Formula; Space group; Theory; Computed VBM–CBM gap [eV]
trigonal Zr2TiSe6; P-3m1; HSE06; 0.69
orthorhombic RbCd2P3; Imm2; r²SCAN; 0.00